First-principles data

According to scalar-relativistic MP2, the beryllium–tantalum neutral-atom pair in isolation (lowest state found, E(AB) − E(A) − E(B)) (remark: not checked against measurements; lacks spin-orbit coupling, which matters here) has an interatomic potential at 1.3 Å of 9.818 eV, an interatomic potential at 1.4 Å of 6.669 eV, an interatomic potential at 1.5 Å of 4.629 eV, an interatomic potential at 1.6 Å of 2.523 eV, an interatomic potential at 1.8 Å of 0.730 eV and an interatomic potential at 2 Å of -0.560 eV.

According to HSE06 on r²SCAN geometries, the recoil ejection of Si from the surface of Si(111), with one CH3 on each top Si atom (kick along the outward normal to the Si atom, which has 4 Si-Si bonds to the surface and lies 3.09 Å below the highest atom, 1.15 nm² cell at 0 K) (remark: the same calculation in r2SCAN missed its lab check on differences between elements' cohesive energies) has an energy required to fully detach neutral Si without re-optimisation of any atomic positions of 9.45 eV.

According to r²SCAN+rVV10//rev-vdW-DF2, Al(CH3)2Cl/Mo(110) (remark: the same calculation in rev-vdW-DF2 missed its lab check; some starts fell apart, so it may be short-lived) has an adsorption energy E_ads (negative = bound) of -2.31 eV and a formation energy ΔEf with respect to solid aluminum and gaseous CH4, HCl and H2 of -2.09 eV.

At the HSE06 on r²SCAN geometries level, a Zn atom (bonded to 4 O; 4.00 Å from the defect) at interstitial H (charge -1; as H on metal; nearest metals Zn at 1.6 Å, In at 2.0 Å, Zn at 3.2 Å, Zn at 3.3 Å and In at 3.7 Å) in low-density a-InGaZnO4 (ρ = 5.53 g/cm³) (remark: such values missed their lab check; a learned potential made the glass; usually not the lowest form at this charge) shows a nuclear quadrupole coupling constant C_Q of ⁶⁷Zn of -10.7 MHz.

According to harmonic transition-state theory on optB88-vdW//rev-vdW-DF2, Ru(CO)5* → Ru(CO)4* + CO* on Ru/Si-terminated RuSi(110) with the CsCl structure (remark: the same calculation in rev-vdW-DF2 missed its lab check on barriers; it probably has a faster way to split; further bonds break past the saddle) has a log10(kf/s⁻¹) at 200 °C of 9.8, a log10(kf/s⁻¹) at 300 °C of 10.3, a log10(kf/s⁻¹) at 400 °C of 10.6, a base-10 logarithm of the per-site reverse rate constant in s⁻¹ at 300 °C and unit coverages of -3.8 and a log10 of the fraction of gas-phase collisions with the surface that lead to reaction at 300 °C of 0.0.

According to LAK ΔSCF on r²SCAN geometries, the nearest metal to an H on metal at an O vacancy holding one H (charge +1) in amorphous Ga-Zn oxide (Ga:Zn = 5:1) (remark: not checked against measurements; a learned potential made the glass; without the cell's charged background, about 0.2 eV higher per unit of positive charge; some sites include a lasting rearrangement of the glass) has a Ga 2p XPS binding-energy shift from the element's average in the defect-free film (mean over 6 Ga-occupied sites) of 0.09 eV, a ΔEB(Ga 2p) relative to the Ga average in the defect-free film (minimum of 6 Ga sites) of -0.14 eV and a highest Ga 2p core-level shift among 6 Ga sites, relative to the mean Ga 2p binding energy of the defect-free film of 0.32 eV.

According to DFT (PBEsol), Ru vacancy diffusion along the Σ3(111)[1-10] symmetric tilt grain boundary in CsCl-type RuAl (remark: not checked against measurements) has an energy of the defect at the boundary minus that of the same defect in bulk RuAl of -0.78 eV.

According to binary-encounter-Bethe (BEB) theory on Hartree-Fock orbitals with an ωB97M-V threshold, gaseous RhFCl2 (name: dichlorofluororhodium) (remark: not checked against measurements; Hartree-Fock's electronic state may differ from DFT's) has a kiz (Maxwellian, Te = 2 eV) of 1.4e-16 m³/s, a kiz (Maxwellian, Te = 3 eV) of 1.4e-15 m³/s, a kiz (Maxwellian, Te = 5 eV) of 1.1e-14 m³/s and a kiz (Maxwellian, Te = 10 eV) of 6.5e-14 m³/s.

According to DFT (r2SCAN), a freestanding 1.93-nm-thick (001)-oriented thin film of Al3Ti (I4/mmm, tetragonal) (D022 structure, 9 atomic layers, both faces Al-terminated, 300 K, current along [010]) (remark: not checked against measurements) has a conductance per unit width in the ballistic limit of 8.45 G₀/nm, a ballistic conductance per unit area of 0.340 ×10¹⁵ S/m², a ballistic conductance per area normalized to the bulk value of 0.617 and a conductivity ratio σ/σ_bulk assuming equal, constant relaxation times of 0.499.

According to r²SCAN-D4/SMD//B3LYP-D4 with 12 explicit outer waters, the deprotonation of aqueous [FeCl3(H2O)3] to give [FeCl3(OH)]⁻, 2 H2O and H⁺ (remark: the same calculation in ωB97M-V/SMD missed its lab check; the method's mean absolute error on like measurements is 2.6 log units) has an acid dissociation exponent at 25 °C of 3.6.

According to r²SCAN-D4//ωB97X-D3(BJ), the gas-phase ion-pair formation e⁻ + TaClBr2 → TaBr2⁺ + Cl⁻ + e⁻ (remark: not checked against measurements; a ground state's spin is unsure) has a thermodynamic energy threshold E_thr at 0 K of 8.77 eV.

At the r²SCAN + T-matrix and Boltzmann transport level, an Al-on-Si substitution (Al_Si) in zinc-blende GeSi (ordered model, q = -1, n_def = 1×10²⁰ cm⁻³, without phonon-carrier scattering) (remark: this method missed its lab check on dopants that give free carriers; the change in the bonds probably reaches beyond the atoms calculated; the real, disordered material conducts heat much less well) shows a phonon thermal conductivity degradation (T = 300 K) of 24 % and an increase in thermal resistivity at 300 K of 2.4 m K/kW.